First-principles data

- La2PtAl3 (space group R-3m), at 0.5 GPa: HSEsol (remark: without LO-TO splitting) top optical phonon 320 cm-1
- NbVO5 (space group Pnma): PET-OMAD-S (machine-learned potential) (remark: without LO-TO splitting) top optical phonon 1014 cm-1
- Nb3Co2In3 (space group P-62m): r²SCAN (remark: without LO-TO splitting) top optical phonon 213 cm-1
- CrMn2Ni (space group P4/mmm), +1.5% uniaxial strain along [100]: PET-OMat-S (machine-learned potential) (remark: without LO-TO splitting) top optical phonon 259 cm-1
- ScZrTe (space group P4/nmm): MACE-MPA-0 (machine-learned potential) (remark: without LO-TO splitting) top optical phonon 210 cm-1
- MgHg4STe4 (space group I-4m2), at 3 GPa: r²SCAN (remark: without LO-TO splitting) top optical phonon 290 cm-1
- CsTl2NbSe4 (space group I-42m), on the lattice of RbTl2NbSe4: r²SCAN (remark: without LO-TO splitting) top optical phonon 315 cm-1
- CaY2SnO6 (space group R3), +3% biaxial strain in the (10-10) plane: PBEsol (remark: without LO-TO splitting) top optical phonon 565 cm-1
- InAl4N2P3 (space group R3m): SevenNet-l3i5 (machine-learned potential) (remark: without LO-TO splitting) top optical phonon 653 cm-1
- 3R-TaSe2 (space group R3m), at 6 GPa: rVV10 (remark: without LO-TO splitting) top optical phonon 251 cm-1
- In4NAs3 (space group P3m1), on the lattice of In4NP3: r²SCAN (remark: without LO-TO splitting) top optical phonon 537 cm-1
- HgZnSSe (space group R3m), -1% biaxial strain in the (0001) plane: PBEsol (remark: without LO-TO splitting) top optical phonon 296 cm-1
- HfZrTa2Ge2 (space group I4mm): HSE06 (remark: without LO-TO splitting) top optical phonon 243 cm-1
- stannite-type CuMn2InSe4 (space group I-42m): SevenNet-0 (machine-learned potential) (remark: without LO-TO splitting) top optical phonon 194 cm-1
- B5N3PAs (space group Imm2), +2.25% shear strain between [001] and [100]: PBEsol (remark: without LO-TO splitting) top optical phonon 1023 cm-1
- FeRh2In (space group P4/mmm), -4.5% uniaxial strain along [100]: PBEsol (remark: without LO-TO splitting) top optical phonon 234 cm-1